DFT results

crystal	symmetry	functional	magnetic moment [μB per atom]
CaZrN2	R-3m, No. 166	r²SCAN	0.0
TaCuB4	Amm2	r²SCAN	0.0
cubic double perovskite Ba2CaMoO6	-	r²SCAN	0.0
CsRhSeS	R3m, No. 160	r2SCAN+rVV10	0.0
PbSnI4	P21/m, No. 11	HSE06+D3	0.0
CaBe2N2	P-3m1, No. 164	r²SCAN	0.0
skutterudite CeOs4P12	-	PBEsol	0.0
Na2TaNbO6	P21/c, No. 14	r²SCAN	0.0
PbBi2S4	R-3m, No. 166	r²SCAN	0.0
TiRe2B	Cmcm	r²SCAN	0.0
CsBaP7	P21/m, No. 11	r2SCAN+rVV10	0.0
La6InAl	P4/mmm, No. 123	r2SCAN+rVV10	0.0